Calculated properties

thermal ALD of CoSi2 on Co/Si-terminated CoSi2(110) from Co(iPr-dad)2, then SiH4, doses: 10 Pa for 2 s then 100 Pa for 10 s, with 5 s purges, iPr-dad: 1,4-diisopropyl-1,4-diazabutadiene by a mean-field microkinetic model on optB88-vdW//rev-vdW-DF2 (worse than guessing on published processes) (remark: this model missed its lab check; the model has no sink for the precursor's carbon, so any that stays limits growth; no growth of CoSi2, with solid Si3N4 favoured; that may be false, as this functional puts deposition too far uphill) => net growth per cycle of cobalt at a deposition temperature of 100 °C 0.00 atoms/nm², net growth per cycle of silicon at a deposition temperature of 100 °C 0.00 atoms/nm², net growth per cycle of cobalt at a deposition temperature of 200 °C 0.00 atoms/nm², net growth per cycle of silicon at a deposition temperature of 200 °C 0.00 atoms/nm²